DFT results

## cubic antiperovskite Sr<sub>3</sub>SnO
GGA-PBEsol results
bulk elastic modulus: 49 GPa

## Ga<sub>5</sub>AlN<sub>5</sub>As [P3]
HSE results
bulk elastic modulus: 165 GPa

## CaZnCl<sub>4</sub> [I4<sub>1</sub>/a]
GGA-PBEsol results
bulk elastic modulus: 42 GPa

## ordered Al<sub>2</sub>Te<sub>0.5</sub>S<sub>2.5</sub> [Imm2]
PET-OMat-S (machine-learned potential) results
bulk elastic modulus: 29 GPa

## BaMgGaSn<sub>2</sub> [I-4m2]
PET-OMAD-S (machine-learned potential) results
bulk elastic modulus: 37 GPa

## Sc2NbZn [P4/mmm]
GGA-PBEsol results
bulk elastic modulus: 92 GPa

## ZrW<sub>2</sub>Cr<sub>2</sub>MoN<sub>6</sub> [P312]
MACE-MPA-0 (machine-learned potential) results
bulk elastic modulus: 303 GPa

## W<sub>3</sub>S<sub>4</sub>Te<sub>2</sub> [Cm]
SevenNet-0+D3(BJ) (machine-learned potential) results
bulk elastic modulus: 54 GPa

## Ta3Ru4Al [R-3m]
MACE-MPA-0 (machine-learned potential) results
bulk elastic modulus: 253 GPa

## CrPd<sub>3</sub>Pt [Cm]
r²SCAN results
bulk elastic modulus: 184 GPa

## ordered SnSi<sub>1.5</sub>Ge<sub>1.5</sub>C [I-4m2]
GGA-PBEsol results
bulk elastic modulus: 96 GPa

## HfPt<sub>2</sub>S<sub>6</sub> [R-3]
PET-OMAD-S+D3(BJ) (machine-learned potential) results
remark: doubtful: it relaxed to a cell whose proportions differ from the given one's by over 8%
bulk elastic modulus: 52 GPa